DFT results

Task: estimate the DD-PBE0 on r²SCAN+rVV10 geometries result for perovskite BaTiO₃ with 3 Ti replaced by Zr in a supercell of 8 formula units (space group Cm, single quasi-random configuration, relaxed stress-free cell) (remark: not checked against measurements).
Answer: calculated electronic band gap 4.28 eV

Q: What does transition-state theory on rev-vdW-DF2//r²SCAN+rVV10 give for the reaction Ru(tmm)(CO)3 → Ru(tmm)(CO)2* + CO (Ru(tmm)(CO)3 = tricarbonyl(trimethylenemethane)ruthenium) at a full inhibitor layer of trimethoxy(propyl)silane (bound by Si(nPr)(OMe)3 + H* → SiC5H13O2* + CH4O; 1.8 per nm²) on TiN(111) with a full monolayer of O at the next-layer N lattice sites and 1/3 ML H bonded to O (1.62 nm² supercell, gas pressure 10 Pa) (remark: not checked against measurements; from a constrained structure, not a true saddle; the separated products may be too high; with estimated vibrations)?
A: The log10 of the net turnover frequency in s⁻¹ at 150 °C, neglecting competing reactions is -22.7, the log10 of the net turnover frequency in s⁻¹ at 250 °C, neglecting competing reactions is -18.4 and the log10 of the net turnover frequency in s⁻¹ at 350 °C, neglecting competing reactions is -15.4.